{"compound": "tantalum nitride", "space_group": "#189", "system": "Sn diffusing by the vacancy mechanism, on Ta's site, paired with a vacancy of Ta", "method": "r2SCAN", "remark": "this method missed its lab check; may not be converged with the cell's size", "activation energy of diffusion at a fixed vacancy concentration [eV]": 4.86}
{"compound": "ruthenium monosilicide", "space_group": "#221", "system": "Cr diffusing by the vacancy mechanism, on Ru's site, paired with a vacancy of Ru", "method": "RPBE on r2SCAN geometries", "remark": "the same calculation in r2SCAN missed its lab check; may not be converged with the cell's size; an upper bound; sensitive to the numerical settings", "activation energy of diffusion at a fixed vacancy concentration [eV]": 3.40}
{"compound": "TiRu", "space_group": "#221", "system": "Be diffusing by the vacancy mechanism, on Ti's site, paired with a vacancy of Ti", "method": "PBEsol on r2SCAN geometries", "remark": "the same calculation in r2SCAN missed its lab check; may not be converged with the cell's size; an upper bound", "activation energy of diffusion at a fixed vacancy concentration [eV]": 3.14}